Calculated properties

Calculations on an MFM capacitor at 0 V (ferroelectric: Pca21 Hf₀.₅Zr₀.₅O₂ (001), both electrodes: Si-terminated CoSi₂ (001)) (8 cation planes thick, ordered alloy, fluorite-type CoSi2 strained to fit the film, abrupt single-domain model, polarization counted from cubic fluorite, with 1/2 O removed and 1/2 F added for each outermost cation at its top interface, polarized away from the top interface, at the interface that the polarization points away from) with r2SCAN+rVV10 (remark: not checked against measurements; the electrode is strained by up to 5.1%) yield a maximum vertical offset Δz of the film's O from its outermost cations (positive toward the electrode) of 1.20 angstrom.